First-principles data

## bare Ru(0001), reaction Ta(NMe2)5 → C10H29N5Ta* + H* (by C-H scission; Ta(NMe2)5 = pentakis(dimethylamido)tantalum) at a full inhibitor layer of aniline (bound by aniline → C6H6N* + ½ H2; 1.9 per nm²), less one molecule per cell,, 1.57 nm² cell
r2SCAN+rVV10 results
QTAIM charge of the reacting Ru atom at the transition state: 0.03 e
QTAIM charge of the reacting C atom at the transition state: 0.42 e
QTAIM charge of the reacting H atom at the transition state: -0.16 e

## amorphous RuO₂ film on Ru(0001) bearing 3.8 OH/nm² (model of the native oxide on Ru), reaction aniline → NHPh* + H* (by N-H scission), 1.57 nm² supercell
r2SCAN+rVV10 results
remark: one patch of a glass that a learned potential made
QTAIM charge of the reacting Ru atom at the transition state: 1.36 e
QTAIM charge of the reacting O atom at the transition state: -1.03 e
QTAIM charge of the reacting N atom at the transition state: -1.14 e
QTAIM charge of the reacting H atom at the transition state: 0.60 e